DFT results

formula & symmetry & system & functional & result \\
\hline
Mn2CuAl & Pmmm, orthorhombic & - & r²SCAN & net magnetization 1.61 μ_B/atom \\
TiMo2SiC4 & P3m1 & P3m1 order with 20% unlike pairs & r²SCAN & density of states within about 0.4 eV of the Fermi energy 0.255 states/eV per atom \\
Na6S5O & P31m, trigonal & +1.2% biaxial strain in the (0001) plane & GGA-PBEsol & energy relative to the unstrained structure 1.182 meV per atom; half-trace of the in-plane stress tensor (compression negative) 0.750 GPa \\
NbTiSi4 & Amm2 & - & GGA-PBE & cell volume per atom 14.8 Å³ per atom \\